- electron-induced dipolar dissociation of gaseous ReO3H into ReO3⁻ and H⁺: r²SCAN-D4//ωB97X-D3(BJ) (remark: not checked against measurements) 0 K thermochemical limit for the reaction 13.82 eV
- PtAl2 (Fm-3m), (311) surface, outer planes as cut: Pt/Al/Al/Pt at depths of 0.0/0.4/1.3/1.8 Å: rev-vdW-DF2 (remark: not checked against measurements) work function Φ 4.49 eV
- gaseous 1,3-dimethylimidazol-2-ylidene (IMe), C atom (bonded to 3 H and N; one of 2 alike), gas phase, single molecule: r²SCAN+rVV10 length of the C–H bond 1.09 Å, length of the C–N bond 1.45 Å
- a-InGaZnO (In:Ga:Zn = 5:1:6), O atom (bonded to 2 In and 1 Ga; 3.64 Å from the defect) at an O vacancy holding one H (charge +1; as H on metal; the missing O was bonded to 4 In; nearest metals In at 1.9 Å, In at 2.3 Å, In at 2.3 Å, In at 2.4 Å and In at 3.8 Å): r2SCAN (remark: such values missed their lab check; a learned potential made the glass) C_Q (e²qQ/h) of ¹⁷O 3.74 MHz, EFG asymmetry parameter η 0.34
- bare (010) surface of NiSi (space group Pnma, b < a and b < c), surface Ni atom (bonded to 5 Si, and to Ga of the adsorbate; 0.1 Å above the adsorbate-free surface's top heavy atom) beside reacted GaMe3 (split into CH3Ga (on Ni and Si) and 2 × CH3 (on Si)), 0.89 nm⁻² coverage: r²SCAN ΔSCF on r²SCAN+rVV10 geometries (remark: its lab check passed, but had no case like this; the thin slab distorts; the surface is metastable, as it has a lower form; other products may be lower) Ni 2p3/2 chemical shift referenced to the substrate's own Ni 2p3/2 line -0.66 eV, initial-state term of ΔEB(Ni 2p3/2) relative to the substrate line -0.59 eV, Ni 2p3/2 XPS shift due to final-state effects, measured from the substrate's own peak -0.07 eV
- NH3 adsorbed on amorphous Ta2O5 with 4.7 OH per nm², coverage 0.79 per nm², intact: ωB97M-V//r²SCAN+rVV10 (remark: not checked against measurements; one small patch, and a learned potential made the glass; the surface is metastable, as it has a lower form) adsorption energy E_ads (negative = exothermic) -1.13 eV
- gaseous SiH3Me⁺, doublet, cation of: methylsilane: ωB97X-D3(BJ) Hirshfeld charge q(Si) 0.60 e, Hirshfeld charge per terminal H on the central Si atom 0.00 e, methyl ligand Hirshfeld charge q(Me) 0.39 e, Hirshfeld spin population on the Si atom 0.26, Hirshfeld spin population on each terminal H atom bonded to the central Si 0.02, Hirshfeld spin population on the methyl ligand 0.67
- CH3CH(CH)OH/Rh(111) adsorption system: rev-vdW-DF2 (remark: this method missed its lab check; some starts fell apart, so it may be short-lived) E_form (ref. CH4(g), H2O(g), H2(g)) 2.14 eV
- gas-phase dissociation SiF4(NHMe2) → SiF4 + HNMe2: r²SCAN-D4//ωB97X-D3(BJ) (remark: not checked against measurements) dissociation energy at 0 K 0.57 eV
- F-43m SiGe containing 3.7×10²⁰ cm⁻³ of Sb_Si defects (1.56% of Si sites), ordered-alloy model without spin-orbit coupling, periodic arrangement of neutral dopant atoms, undoped bulk r2SCAN cell dimensions: r2SCAN (remark: not checked against measurements) band velocity at EF normalised to the undoped value after correction for band folding by the dopant array 0.99, fraction of spectral weight remaining in the unfolded band at the Fermi surface (FS) 97 %, Sb band character at EF 3.4 %, contribution of the replaced host atom to the band at the Fermi surface before doping 0.7 %
- electron-impact cracking of SiH(SH) gas to SiH⁺ + SH + 2e⁻: ωB97M-V//ωB97X-D3(BJ) (remark: not checked against measurements) 0 K thermochemical limit for the reaction 11.60 eV
- the first intermediate in the aqueous cleavage of the Si-N bond of Si(NH2)F2-NH2 (a cluster model of silicon nitride) by acid hydrolysis with H3O⁺, 3 further explicit waters, etchant at 1 mol/L, associative path; at this point: adduct: ωB97M-V/SMD//B3LYP-D4 Wiberg bond order between the central Si and the leaving N 0.47, q_IAO(central Si) 1.93 e, net atomic charge of the leaving N from IAO population analysis -0.77 e, Wiberg index of the Si–O bond just formed 0.48
- aqueous reaction HCl + [Si(OH)3(OIn(OH)3)]⁻ → Si(OH)4 + [InCl(OH)3]⁻, undissociated species, c = 1 mol/L, pure H2O as implicit solvent only: DLPNO-CCSD(T)/CBS//B3LYP-D4 plus ωB97M-V/SMD solvation (remark: checked against only a few measurements) reaction free energy at 25 °C -74.4 kJ mol⁻¹
- Mo native oxide, modeled as a-MoO3 with 4.1 OH/nm², reaction O-H* + Hf(OtBu)4 → O-Hf(OtBu)3* + tBuOH (Hf(OtBu)4 = tetrakis(tert-butoxo)hafnium), A = 1.46 nm², P = 10 Pa: transition-state theory on HSE06-D3(BJ)//r²SCAN+rVV10 (remark: not checked against measurements; a structure isn't fully relaxed; an upper limit; one patch of a glass that a learned potential made; with estimated vibrations) Ea for desorption of the gaseous product (Arrhenius, 250 °C) 0.52 eV, log10[k_des(product) (s⁻¹)] at 250 °C 8.6
- a-InGaZnO (In:Ga:Zn = 2:1:1), O atom (bonded to 2 In and 2 Zn; 3.06 Å from the defect) at interstitial H (charge -1; as H on metal; nearest metals Ga at 1.6 Å, Zn at 2.4 Å, In at 2.7 Å, In at 3.3 Å and In at 3.3 Å): LAK on r²SCAN geometries (remark: such values missed their lab check; a learned potential made the glass; usually not the lowest form at this charge) C_Q (e²qQ/h) of ¹⁷O 2.28 MHz
- Sc5Rh2In4 (Pbam), r2SCAN structure, axes c < a < b: r2SCAN ρ₀λ product along a (constant mean free path approximation) 30.9 ×10⁻¹⁶ Ω m², ρ₀λ product along b (constant mean free path approximation) 33.4 ×10⁻¹⁶ Ω m², resistivity–mean free path product for transport along c, constant-λ approximation 14.3 ×10⁻¹⁶ Ω m², resistivity times electron mean free path (same λ for all states, from the directional mean of the conductivity) 22.7 ×10⁻¹⁶ Ω m²
- the first transition state in the aqueous cleavage of the Sn-O bond of Sn(OH)3-OSn(OH)3 (a cluster model of SnO2) by HF, 1 further explicit water, etchant at 1 mol/L, a path on which the metal first binds the new group; at this point: Sn-F forms and H transfer: ωB97M-V/SMD//B3LYP-D4 Wiberg bond order between the central Sn and the leaving O 0.52, q_IAO(central Sn) 2.03 e, net atomic charge of the leaving O from IAO population analysis -0.85 e, Wiberg bond order (WBO) of the forming tin–fluorine bond 0.06
- α-GaN, strontium incorporated on the gallium sublattice, minimum-energy configuration at every charge state: HSE06 (remark: not checked against measurements) lowest principal value of the defect elastic dipole, q = -1, Fermi energy at the valence-band maximum (expansion positive) 18.5 eV, median eigenvalue of Pij for q = -1 and EF = Ev (positive = lattice expansion) 19.8 eV, largest elastic dipole eigenvalue at charge -1, Fermi energy at the valence-band maximum (positive if the lattice expands) 19.8 eV
- SiH2CH3* → SiHCH3* + H* on Cu(111): harmonic transition-state theory on rev-vdW-DF2 (remark: this method missed its lab check on barriers) lg(k_fwd/s⁻¹) at 200 °C 10.3, lg(k_fwd/s⁻¹) at 300 °C 10.8, lg(k_fwd/s⁻¹) at 400 °C 11.1, log₁₀(k_−1/s⁻¹), reverse step, per site with θ = 1 for each reacting adsorbate, T = 300 °C 11.1
- Ru(0001)-(2×2) with 0.25 ML of O in hcp sites, C atom (bonded to H, 2 C and Ru, and to Ru of the surface) of intact adsorbed (benzene)(1,3-cyclohexadiene)ruthenium, 0.99 nm⁻² coverage: PBEsol ΔSCF on r²SCAN+rVV10 geometries (remark: its lab check passed, but had no case like this) C 1s core-level binding energy (CLBE, Fermi-level reference, aligned to one measured peak) 284.44 eV
- the gas-phase dissociative ionization e⁻ + CHF2CF2 → C2F4 + H⁺ + 2 e⁻, parent molecule: 1,1,2,2-tetrafluoroethyl radical: PBE0-D3(BJ)//ωB97X-D3(BJ) (remark: not checked against measurements) 0 K thermochemical limit for the reaction 15.75 eV
- β-Si3N4, rhodium incorporated on the silicon sublattice, spin magnetic moments of 0 and 1 μB in charge states -3 and -4, respectively: HSE06 (remark: one charge is never the lowest (negative U); the spin is unsure; an unsure charge correction; such barriers missed their lab check, and real ones can be far lower) classical electron-capture energy barrier from the crossing of the configuration-coordinate curves, initial charge -3 0.01 eV, ΔEb for e⁻ capture (Marcus), initial charge state -3 0.00 eV
- CsCl-type LuPd (Pm-3m), grain-boundary-free, perfectly rough surfaces (p = 0), orientationally averaged: r²SCAN with spin–orbit coupling + a Boltzmann size-effect model (remark: not checked against measurements; its bulk resistivity comes from a calculation that missed its lab check) resistivity of a 5 nm wide square wire at 295 K 25.8 μΩ·cm, resistivity of a 10 nm wide square wire at 295 K 16.7 μΩ·cm, resistivity of a 20 nm wide square wire at 295 K 12.2 μΩ·cm, resistivity of a 50 nm wide square wire at 295 K 9.68 μΩ·cm
- a-InGaZnO (In:Ga:Zn = 1:1:4), O atom (bonded to 1 Ga and 2 Zn; 3.73 Å from the defect) at an O vacancy (charge 0; the missing O was bonded to 1 In, 1 Ga and 1 Zn; nearest metals Ga at 1.4 Å, Zn at 1.5 Å, In at 2.8 Å, Ga at 3.3 Å and Zn at 3.5 Å): LAK on r²SCAN geometries (remark: such values missed their lab check; a learned potential made the glass) C_Q (e²qQ/h) of ¹⁷O 4.02 MHz